Simulation summary

[r2SCAN meta-GGA] Si dangling bond back-bonded to three Si atoms near the HfSiO4/Si(001) interface, 0.5 Å into the Si from interface 2, the lower (001) face of Si against HfSiO4, total charge -1, reaction: Si-H + H in a bond of the channel → bare Si + H2 (remark: one path at one site in one model; the bonds that change differ from those named; the same calculation in HSE06 missed its lab check): energy of the initial state relative to the neutral dangling bond alone, H2 in the gas and an electron at the conduction edge of Si = -0.25 eV, energy of the transition state relative to the neutral dangling bond alone, H2 in the gas and an electron at the conduction edge of Si = 0.96 eV, energy of the final state relative to the neutral dangling bond alone, H2 in the gas and an electron at the conduction edge of Si = 0.03 eV